{"compound": "α-cristobalite SiO2(101) with 4.9 single silanols per nm²", "system": "band of the O-H stretch of hydrogen-bonded OH bonded to Si (the lower in wavenumber of 2 such; one mode per cell) at the reacting site after the step O-H* + SiMe3(NEt2) → O-SiMe2(NEt2)* + CH4, 1.6 nm² cell", "method": "r²SCAN+rVV10", "remark": "not checked against measurements; the product may have lower forms", "infrared intensity per cell for polarization perpendicular to the surface [km/mol]": 1100}